DFT results

| compound | symmetry | case | method | result |
|---|---|---|---|---|
| orthorhombic MgGeO2 | Cmc2_1, orthorhombic | uniaxially strained by +1.5% along [010] | r²SCAN+rVV10 | mean electron mass 0.41 electron masses |
| tetragonal ZnMgO2 | P4/mmm, tetragonal | - | DFT-LDA | static permittivity 15.4 |